Relaxed structures from a DFT study of CdTe (F-43m); in compression along [100]

They can include metastable forms, forms that only their symmetry keeps from distorting, and reference structures, such as a clean host or a free molecule. Many lattices were held, and may come from another functional.

The crystal (CdTe), relaxed in r2SCAN with its compressive strain held at 0.8% and its other strains free:
{"group": "I-4m2", "cell": {"a": 4.649, "c": 6.501}, "sites": [["Cd", "2a", 0, 0, 0], ["Te", "2d", 0, 0.5, 0.75]]}

The crystal (CdTe), relaxed in r2SCAN with its compressive strain held at 2% and its other strains free:
{"group": "I-4m2", "cell": {"a": 4.671, "c": 6.422}, "sites": [["Cd", "2a", 0, 0, 0], ["Te", "2d", 0, 0.5, 0.75]]}

The crystal (CdTe), relaxed in r2SCAN with its compressive strain held at 4% and its other strains free:
{"group": "I-4m2", "cell": {"a": 4.711, "c": 6.291}, "sites": [["Cd", "2a", 0, 0, 0], ["Te", "2d", 0, 0.5, 0.75]]}

The crystal (CdTe), relaxed in r2SCAN with its compressive strain held at 6% and its other strains free:
{"group": "I-4m2", "cell": {"a": 4.75, "c": 6.16}, "sites": [["Cd", "2a", 0, 0, 0], ["Te", "2d", 0, 0.5, 0.75]]}

The crystal (CdTe), relaxed in r2SCAN with its compressive strain held at 8% and its other strains free:
{"group": "I-4m2", "cell": {"a": 4.79, "c": 6.029}, "sites": [["Cd", "2a", 0, 0, 0], ["Te", "2d", 0, 0.5, 0.75]]}

The crystal (CdTe), relaxed in r2SCAN with its compressive strain held at 10% and its other strains free:
{"group": "I-4m2", "cell": {"a": 4.83, "c": 5.898}, "sites": [["Cd", "2a", 0, 0, 0], ["Te", "2d", 0, 0.5, 0.75]]}

The crystal (CdTe), relaxed in r2SCAN with its compressive strain held at 12% and its other strains free:
{"group": "I-4m2", "cell": {"a": 4.871, "c": 5.767}, "sites": [["Cd", "2a", 0, 0, 0], ["Te", "2d", 0, 0.5, 0.75]]}

The crystal (CdTe), relaxed in r2SCAN with its compressive strain held at 14% and its other strains free:
{"group": "I-4m2", "cell": {"a": 4.912, "c": 5.636}, "sites": [["Cd", "2a", 0, 0, 0], ["Te", "2d", 0, 0.5, 0.75]]}

The crystal (CdTe), relaxed in r2SCAN with its compressive strain held at 16% and its other strains free:
{"group": "I-4m2", "cell": {"a": 4.953, "c": 5.505}, "sites": [["Cd", "2a", 0, 0, 0], ["Te", "2d", 0, 0.5, 0.75]]}

The crystal (CdTe), relaxed in r2SCAN with its compressive strain held at 18% and its other strains free:
{"group": "I-4m2", "cell": {"a": 4.994, "c": 5.374}, "sites": [["Cd", "2a", 0, 0, 0], ["Te", "2d", 0, 0.5, 0.75]]}

The crystal (CdTe), relaxed in r2SCAN with its compressive strain held at 20% and its other strains free:
{"group": "I-4m2", "cell": {"a": 5.034, "c": 5.243}, "sites": [["Cd", "2a", 0, 0, 0], ["Te", "2d", 0, 0.5, 0.75]]}

The crystal (CdTe), relaxed in r2SCAN with its compressive strain held at 22% and its other strains free:
{"group": "I-4m2", "cell": {"a": 5.074, "c": 5.112}, "sites": [["Cd", "2a", 0, 0, 0], ["Te", "2d", 0, 0.5, 0.75]]}

The crystal (CdTe), relaxed in r2SCAN with its compressive strain held at 24% and its other strains free:
{"group": "I-4m2", "cell": {"a": 5.114, "c": 4.981}, "sites": [["Cd", "2a", 0, 0, 0], ["Te", "2d", 0, 0.5, 0.75]]}

The crystal (CdTe), relaxed in r2SCAN with its compressive strain held at 26% and its other strains free:
{"group": "I-4m2", "cell": {"a": 5.152, "c": 4.85}, "sites": [["Cd", "2a", 0, 0, 0], ["Te", "2d", 0, 0.5, 0.75]]}

The crystal (CdTe), relaxed in r2SCAN with its compressive strain held at 28% and its other strains free:
{"group": "I-4m2", "cell": {"a": 5.19, "c": 4.719}, "sites": [["Cd", "2a", 0, 0, 0], ["Te", "2d", 0, 0.5, 0.75]]}

The crystal (CdTe), relaxed in r2SCAN with its compressive strain held at 30% and its other strains free:
{"group": "I-4m2", "cell": {"a": 5.228, "c": 4.587}, "sites": [["Cd", "2a", 0, 0, 0], ["Te", "2d", 0, 0.5, 0.75]]}

The crystal (CdTe), relaxed in PBEsol with its compressive strain held at 0.8% and its other strains free:
{"group": "I-4m2", "cell": {"a": 4.603, "c": 6.437}, "sites": [["Cd", "2a", 0, 0, 0], ["Te", "2d", 0, 0.5, 0.75]]}

The crystal (CdTe), relaxed in PBEsol with its compressive strain held at 2% and its other strains free:
{"group": "I-4m2", "cell": {"a": 4.625, "c": 6.359}, "sites": [["Cd", "2a", 0, 0, 0], ["Te", "2d", 0, 0.5, 0.75]]}

The crystal (CdTe), relaxed in PBEsol with its compressive strain held at 4% and its other strains free:
{"group": "I-4m2", "cell": {"a": 4.664, "c": 6.229}, "sites": [["Cd", "2a", 0, 0, 0], ["Te", "2d", 0, 0.5, 0.75]]}

The crystal (CdTe), relaxed in PBEsol with its compressive strain held at 6% and its other strains free:
{"group": "I-4m2", "cell": {"a": 4.703, "c": 6.1}, "sites": [["Cd", "2a", 0, 0, 0], ["Te", "2d", 0, 0.5, 0.75]]}

The crystal (CdTe), relaxed in PBEsol with its compressive strain held at 8% and its other strains free:
{"group": "I-4m2", "cell": {"a": 4.742, "c": 5.97}, "sites": [["Cd", "2a", 0, 0, 0], ["Te", "2d", 0, 0.5, 0.75]]}

The crystal (CdTe), relaxed in PBEsol with its compressive strain held at 10% and its other strains free:
{"group": "I-4m2", "cell": {"a": 4.782, "c": 5.84}, "sites": [["Cd", "2a", 0, 0, 0], ["Te", "2d", 0, 0.5, 0.75]]}

The crystal (CdTe), relaxed in PBEsol with its compressive strain held at 12% and its other strains free:
{"group": "I-4m2", "cell": {"a": 4.822, "c": 5.71}, "sites": [["Cd", "2a", 0, 0, 0], ["Te", "2d", 0, 0.5, 0.75]]}

The crystal (CdTe), relaxed in PBEsol with its compressive strain held at 14% and its other strains free:
{"group": "I-4m2", "cell": {"a": 4.862, "c": 5.58}, "sites": [["Cd", "2a", 0, 0, 0], ["Te", "2d", 0, 0.5, 0.75]]}

The crystal (CdTe), relaxed in PBEsol with its compressive strain held at 16% and its other strains free:
{"group": "I-4m2", "cell": {"a": 4.903, "c": 5.451}, "sites": [["Cd", "2a", 0, 0, 0], ["Te", "2d", 0, 0.5, 0.75]]}

The crystal (CdTe), relaxed in PBEsol with its compressive strain held at 18% and its other strains free:
{"group": "I-4m2", "cell": {"a": 4.943, "c": 5.321}, "sites": [["Cd", "2a", 0, 0, 0], ["Te", "2d", 0, 0.5, 0.75]]}

The crystal (CdTe), relaxed in PBEsol with its compressive strain held at 20% and its other strains free:
{"group": "I-4m2", "cell": {"a": 4.983, "c": 5.191}, "sites": [["Cd", "2a", 0, 0, 0], ["Te", "2d", 0, 0.5, 0.75]]}

The crystal (CdTe), relaxed in PBEsol with its compressive strain held at 22% and its other strains free:
{"group": "I-4m2", "cell": {"a": 5.022, "c": 5.061}, "sites": [["Cd", "2a", 0, 0, 0], ["Te", "2d", 0, 0.5, 0.75]]}

The crystal (CdTe), relaxed in PBEsol with its compressive strain held at 24% and its other strains free:
{"group": "I-4m2", "cell": {"a": 5.061, "c": 4.932}, "sites": [["Cd", "2a", 0, 0, 0], ["Te", "2d", 0, 0.5, 0.75]]}

The crystal (CdTe), relaxed in PBEsol with its compressive strain held at 26% and its other strains free:
{"group": "I-4m2", "cell": {"a": 5.1, "c": 4.802}, "sites": [["Cd", "2a", 0, 0, 0], ["Te", "2d", 0, 0.5, 0.75]]}

The crystal (CdTe), relaxed in PBEsol with its compressive strain held at 28% and its other strains free:
{"group": "I-4m2", "cell": {"a": 5.137, "c": 4.672}, "sites": [["Cd", "2a", 0, 0, 0], ["Te", "2d", 0, 0.5, 0.75]]}

The crystal (CdTe), relaxed in PBEsol with its compressive strain held at 30% and its other strains free:
{"group": "I-4m2", "cell": {"a": 5.175, "c": 4.542}, "sites": [["Cd", "2a", 0, 0, 0], ["Te", "2d", 0, 0.5, 0.75]]}

The crystal (CdTe), relaxed in RPBE with its compressive strain held at 0.8% and its other strains free:
{"group": "I-4m2", "cell": {"a": 4.764, "c": 6.663}, "sites": [["Cd", "2a", 0, 0, 0], ["Te", "2d", 0, 0.5, 0.75]]}

The crystal (CdTe), relaxed in RPBE with its compressive strain held at 2% and its other strains free:
{"group": "I-4m2", "cell": {"a": 4.786, "c": 6.582}, "sites": [["Cd", "2a", 0, 0, 0], ["Te", "2d", 0, 0.5, 0.75]]}

The crystal (CdTe), relaxed in RPBE with its compressive strain held at 4% and its other strains free:
{"group": "I-4m2", "cell": {"a": 4.823, "c": 6.448}, "sites": [["Cd", "2a", 0, 0, 0], ["Te", "2d", 0, 0.5, 0.75]]}

The crystal (CdTe), relaxed in RPBE with its compressive strain held at 6% and its other strains free:
{"group": "I-4m2", "cell": {"a": 4.862, "c": 6.314}, "sites": [["Cd", "2a", 0, 0, 0], ["Te", "2d", 0, 0.5, 0.75]]}

The crystal (CdTe), relaxed in RPBE with its compressive strain held at 8% and its other strains free:
{"group": "I-4m2", "cell": {"a": 4.901, "c": 6.179}, "sites": [["Cd", "2a", 0, 0, 0], ["Te", "2d", 0, 0.5, 0.75]]}

The crystal (CdTe), relaxed in RPBE with its compressive strain held at 10% and its other strains free:
{"group": "I-4m2", "cell": {"a": 4.941, "c": 6.045}, "sites": [["Cd", "2a", 0, 0, 0], ["Te", "2d", 0, 0.5, 0.75]]}

The crystal (CdTe), relaxed in RPBE with its compressive strain held at 12% and its other strains free:
{"group": "I-4m2", "cell": {"a": 4.981, "c": 5.911}, "sites": [["Cd", "2a", 0, 0, 0], ["Te", "2d", 0, 0.5, 0.75]]}

The crystal (CdTe), relaxed in RPBE with its compressive strain held at 14% and its other strains free:
{"group": "I-4m2", "cell": {"a": 5.021, "c": 5.776}, "sites": [["Cd", "2a", 0, 0, 0], ["Te", "2d", 0, 0.5, 0.75]]}

The crystal (CdTe), relaxed in RPBE with its compressive strain held at 16% and its other strains free:
{"group": "I-4m2", "cell": {"a": 5.062, "c": 5.642}, "sites": [["Cd", "2a", 0, 0, 0], ["Te", "2d", 0, 0.5, 0.75]]}

The crystal (CdTe), relaxed in RPBE with its compressive strain held at 18% and its other strains free:
{"group": "I-4m2", "cell": {"a": 5.102, "c": 5.508}, "sites": [["Cd", "2a", 0, 0, 0], ["Te", "2d", 0, 0.5, 0.75]]}

The crystal (CdTe), relaxed in RPBE with its compressive strain held at 20% and its other strains free:
{"group": "I-4m2", "cell": {"a": 5.143, "c": 5.373}, "sites": [["Cd", "2a", 0, 0, 0], ["Te", "2d", 0, 0.5, 0.75]]}

The crystal (CdTe), relaxed in RPBE with its compressive strain held at 22% and its other strains free:
{"group": "I-4m2", "cell": {"a": 5.183, "c": 5.239}, "sites": [["Cd", "2a", 0, 0, 0], ["Te", "2d", 0, 0.5, 0.75]]}

The crystal (CdTe), relaxed in RPBE with its compressive strain held at 24% and its other strains free:
{"group": "I-4m2", "cell": {"a": 5.222, "c": 5.105}, "sites": [["Cd", "2a", 0, 0, 0], ["Te", "2d", 0, 0.5, 0.75]]}

The crystal (CdTe), relaxed in RPBE with its compressive strain held at 26% and its other strains free:
{"group": "I-4m2", "cell": {"a": 5.261, "c": 4.97}, "sites": [["Cd", "2a", 0, 0, 0], ["Te", "2d", 0, 0.5, 0.75]]}

The crystal (CdTe), relaxed in RPBE with its compressive strain held at 28% and its other strains free:
{"group": "I-4m2", "cell": {"a": 5.299, "c": 4.836}, "sites": [["Cd", "2a", 0, 0, 0], ["Te", "2d", 0, 0.5, 0.75]]}

The crystal (CdTe), relaxed in RPBE with its compressive strain held at 30% and its other strains free:
{"group": "I-4m2", "cell": {"a": 5.336, "c": 4.702}, "sites": [["Cd", "2a", 0, 0, 0], ["Te", "2d", 0, 0.5, 0.75]]}
